Computed values

1. CaSnS$_{3}$(1 1 $\bar{1}$) surface (C2/c): r²SCAN+rVV10 surface energy 0.52 J/m2
2. CsCe$_{2}$As$_{3}$(0001) surface (P$\bar{3}$m1): r²SCAN+rVV10 surface energy 0.50 J/m2
3. Nb$_{5}$Ga$_{4}$(11$\bar{2}$0) surface (P6$_{3}$/mcm): DFT (r2SCAN) surface energy 2.28 J/m2
4. Hf2PdPt5 (P-62m), (0001) surface: DFT (r2SCAN) surface energy 1.78 J/m2
5. HfZr$_{2}$(5 1 $\bar{1}$) surface (C2/m): DFT (r2SCAN) surface energy 1.91 J/m2
6. antiperovskite Ba3SnO (Pm-3m), (100) surface: r²SCAN+rVV10 surface energy 0.77 J/m2
7. Ba$_{3}$AsN(10$\bar{1}$1) surface (P6$_{3}$/mmc): r²SCAN+rVV10 (remark: may be polar) surface energy 0.60 J/m2
8. CeZrRe$_{3}$Ru(0001) surface (P$\bar{3}$m1), another termination: DFT (PBE) surface energy 1.82 J/m2